Simulation summary

| formula | symmetry | functional | ΔE relative to the R32 ordered structure (100% unlike pairs) [meV per atom] |
|---|---|---|---|
| YGaAl2O6 | R3 | DFT-PBE | -71.72 |